According to LDA, Ba2ScNaO4 (P4/mmm) has a conduction-band effective mass of 0.42 m₀.
According to PBEsol, Hg3Mg3S4Se2 (Cm) has a conduction-band effective mass of 0.12 m₀.
According to HSE06+D3(BJ), HfTiO6 (Pm) (remark: doubtful) has a conduction-band effective mass of 2.69 m₀.
At the HSEsol level, ordered PbS0.8Te0.2 (C2/m) (remark: doubtful) shows a conduction-band effective mass of 0.15 m₀.